Calculated properties

[HISS] regular O atom (as a self-trapping site) near the interface of amorphous HfO2 on amorphous InGaZn4O7, 3.6 Å into the amorphous HfO2 from interface 2, at a site bonded to 3 Hf (remark: one site in one model; the same calculation in HSE06 missed its lab check): (+1/0) charge transition level above the a-InGaZn4O7 VBM = 1.52 eV
[DFT-HSE06] interstitial F near the a-Al2O3/a-InGaZn4O7 interface, 0.3 Å into the amorphous Al2O3 from interface 1, bonded to 2 Al at charge +3, bonded to 1 Al + 1 Zn at charge -1 (remark: one site in one model; a metastable level; the glass itself may hold the carrier; this method missed its lab check): (0/-1) charge transition level above the a-InGaZn4O7 VBM = 0.88 eV, thermodynamic transition level (0/-1), energy below the conduction band minimum of amorphous InGaZn4O7 = 1.59 eV, (0/-1) charge transition level above the a-Al2O3 VBM = 0.75 eV, thermodynamic transition level (0/-1), energy below the conduction band minimum of amorphous Al2O3 = 4.69 eV